Compound; Space group; Case; Method; Remark; Result
the gas-phase dissociative ionization e⁻ + dmap → (CH3)2NCH2CHO + CH3⁺ + 2 e⁻; -; parent molecule: 1-dimethylamino-2-propoxyl radical; ωB97M-V//ωB97X-D3(BJ); not checked against measurements; thermochemical threshold Eth(0 K) 10.18 eV
bare NiAl(110) surface; -; "surface Ni atom (bonded to 6 Al and 3 Ni, and to 2 N of the adsorbate; 0.1 Å below the adsorbate-free surface's top heavy atom) beside intact adsorbed N2O, adsorbate coverage of 1.08 per nm²"; PBEsol ΔSCF on r²SCAN+rVV10 geometries; "its lab check passed, but had no case like this; at best metastable, as a reacted form is lower"; "Fermi-referenced Ni 2p3/2 XPS binding energy calibrated to a single measured peak 852.59 eV; Ni 2p3/2 binding energy shift relative to the substrate peak -0.28 eV"
gaseous SiCpF2; -; name: (cyclopentadienyl)difluorosilicon; binary-encounter-Bethe (BEB) theory on Hartree-Fock orbitals with an ωB97M-V threshold; not checked against measurements; "peak total electron-impact ionisation cross-section 14.5 Å²; E(σ_max) for electron-impact ionization 82 eV"
6-cation-layer unsupported (001) slab of anatase TiO2 (space group I41/amd); -; (2×2) surface cell, 3 × (O → NH) substitution per face per 57 Å²; PBEsol on r²SCAN+rVV10 geometries; "not checked against measurements; these methods wrongly put other TiO2 phases below rutile"; "energy relative to the bulk rutile (P42/mnm) phase and free NH3 and H2O at 0 K 450.3 meV per cation; bulk energy of the corresponding polymorph with respect to rutile (P42/mnm) -63.4 meV per cation"
gas-phase ZrF4 + Si2H6 silylation product complex before separation into Zr(SiH3)F3 and SiH3F; -; multiplicity: singlet; ωB97X-D3(BJ); -; "silicon–fluorine distance for the bond that the reaction forms 1.65 Å; MBO(Si–F) for the bond formed during the reaction 0.85"
initially pristine α-Al2O3(0001) with HCl adsorbed at 10.2 nm⁻²; -; reaction HCl(g) → HCl(surface, split or whole), 1.37 nm² surface cell; RPBE//r²SCAN+rVV10; "not checked against measurements; a rebuilt layer, which a real surface needn't reach"; "coverage-averaged reaction energy, 0 → this coverage -0.79 eV; ΔEr averaged over the coverage interval starting at 7.3 nm⁻² and ending at this coverage 0.10 eV"
O interstitial in an amorphous In-Zn mixed oxide (In:Zn = 1:2 by moles of metal); -; at a site where it rests at charge 0 as a peroxide ion, with O bonded to Zn at 2.00 Å, Zn at 2.07 Å, In at 2.24 Å, and O bonded to In at 2.19 Å, In at 2.51 Å; HSE; "a learned potential made the glass; not checked against measurements, and a related check on crystals missed; one site in one model"; (0/2-) level relative to the valence band maximum 1.40 eV
LiPt7; Fm-3m; -; PBEsol + Boltzmann transport; the same calculation in r2SCAN missed its lab check; "electron mean free path λ at 295 K, from the ρλ product and the phonon-limited resistivity 5.61 nm; current-weighted average mean free path of electrons at 295 K 6.69 nm"